Computed values

[a photodiode's simulation (drift-diffusion, with G0W0's gap and AMSET on r2SCAN's bands)] zircon-type ScAsO4, wavelength: 193, thickness: 1000, diameter: 30, bias: 2, gap: G0W0, bands: semilocal: QE at 193 nm = 0.00 %, efficiency-bandwidth product = 0.00 GHz